{"formula": "Hf2TaS5Se", "sg": "Cm, #8", "xc": "PBE", "density of states within about 0.2 eV of the Fermi energy [states/eV per atom]": 0.286}
{"formula": "BiVS4", "sg": "P2/m, #10", "xc": "PBE+D3(BJ)", "remark": "doubtful: the average over energy may be far from the value at the Fermi level itself, and can even change the other way", "density of states within about 0.2 eV of the Fermi energy [states/eV per atom]": 0.344}
{"formula": "PbZnSSe", "sg": "R3m, #160", "xc": "PBE", "formation energy from the elements [eV per atom]": -0.50}
{"formula": "VMoS2Se2", "sg": "P3m1, #156", "xc": "PBE+D3(BJ)", "spin polarization around the Fermi energy [%]": -38.43, "maximum spin magnetic moment on a single atom [Bohr magnetons]": 0.714}